Formula; Space group; System; Theory; Remark; Result
Cs4TiGeCl12; R-3m, no. 166; at 4 GPa; DFT (PBE); doubtful; hole conductivity effective mass (directional harmonic mean) 1.473 m0
GaB2N2P; P3m1; at 15 GPa; DFT (LDA); -; hole conductivity effective mass (directional harmonic mean) 0.371 m0
CuAlTi2O6; R3, no. 146; (0001)-plane biaxial strain: -2.25%; DFT (PBEsol); doubtful; hole conductivity effective mass (directional harmonic mean) 3.351 m0
InScO3; P3m1; -; DFT (LDA); doubtful; hole conductivity effective mass (directional harmonic mean) 1.198 m0
ordered CuAl0.5Ga0.5O2; Imm2, no. 44; (001)-plane biaxial strain: -1%; DFT (LDA); doubtful; hole conductivity effective mass (directional harmonic mean) 2.297 m0
ordered SrZr0.5Ti0.5O3; I4/m, no. 87; under uniaxial strain of -1.5% in the [110] direction; DFT (r2SCAN); doubtful; hole conductivity effective mass (directional harmonic mean) 1.990 m0
K3P (potassium phosphide); P63/mmc, no. 194; sheared by +1.8% between the [1-100] and [0001] axes; DFT (LDA); doubtful; hole conductivity effective mass (directional harmonic mean) 1.508 m0
ordered HfSnS3.5Te0.5; Cm, no. 8; -; DFT (r2SCAN); doubtful: the gap is so narrow that the bands may be inverted; hole conductivity effective mass (directional harmonic mean) 0.409 m0
ordered KSnAs0.5Sb0.5; P3m1, no. 156; under uniaxial strain of +2% in the [1-100] direction; PW91; doubtful: the gap is so narrow that the bands may be inverted; hole conductivity effective mass (directional harmonic mean) 0.336 m0
ScTaO4 (scandium tantalate); I-4m2, no. 119; under uniaxial strain of -1.5% in the [100] direction; AM05; -; "hole conductivity effective mass (directional harmonic mean) 1.829 m0; total energy per atom referenced to zero strain 2.883 meV/atom; uniaxial stress (tension positive) -4.644 GPa"
Ba2SnTiO6; P4/mmm, no. 123; -3% biaxial strain in (001), no Poisson relaxation; DFT (PBE); doubtful; "hole conductivity effective mass (directional harmonic mean) 1.323 m0; total energy per atom referenced to zero strain 31.19 meV/atom"
GaAl2SbAs2; I-4m2, no. 119; at 6 GPa; r2SCAN+D3(BJ); -; hole conductivity effective mass (directional harmonic mean) 0.221 m0
AgCuCl2; P3m1; +3.6% biaxial strain in the (0001) plane, other dimensions held; GFN1-xTB (tight binding); doubtful; hole conductivity effective mass (directional harmonic mean) 5.072 m0
ordered W0.5Mo0.5Se1.75Te0.25; P3m1, no. 156; -; vdW-DF-C09; -; hole conductivity effective mass (directional harmonic mean) 1.466 m0
WS3; P4/ncc; -; WC; -; hole conductivity effective mass (directional harmonic mean) 1.551 m0
YGa5Al2O12; R3; -; DFT (PBEsol); -; hole conductivity effective mass (directional harmonic mean) 3.106 m0
ordered MoS1.75Se0.25; P3m1, no. 156; (0001)-plane biaxial strain: -1%; GFN1-xTB (tight binding); doubtful: it relaxed to a cell whose proportions differ from the given one's by over 8%; "hole conductivity effective mass (directional harmonic mean) 1.103 m0; total energy per atom referenced to zero strain 2.062 meV/atom; average of the two in-plane principal stresses (tension taken as positive) -1.873 GPa"
Zr2N2S; P63/mmc; +2.25% shear strain between [1-100] and [11-20]; DFT (PBEsol); -; hole conductivity effective mass (directional harmonic mean) 0.450 m0
vacancy-ordered double perovskite Rb2PtBr6; Fm-3m; on the lattice of K2PtBr6; DFT (PBE); doubtful; hole conductivity effective mass (directional harmonic mean) 1.200 m0
PtSe2 (platinum diselenide); -; sheet, -1.2% in-plane uniaxial strain perpendicular to the shortest lattice vector; PW91; -; hole conductivity effective mass (directional harmonic mean) 2.220 m0
ordered Sn0.5Si0.5O2; C2, no. 5; +1.5% axial strain along [010] at fixed cross-section; DFT (PBEsol); doubtful; hole conductivity effective mass (directional harmonic mean) 6.914 m0
Ge2InSbTe5; Cm; +3% biaxial strain in the (100) plane; DFT (PBE); doubtful; hole conductivity effective mass (directional harmonic mean) 0.411 m0
cubic strontium stannate; -; -; DFT (r2SCAN); doubtful; hole conductivity effective mass (directional harmonic mean) 1.042 m0
CaH2O2; P-3m1, no. 164; +1.5% biaxial strain in (0001), no Poisson relaxation; rSCAN; -; hole conductivity effective mass (directional harmonic mean) 1.345 m0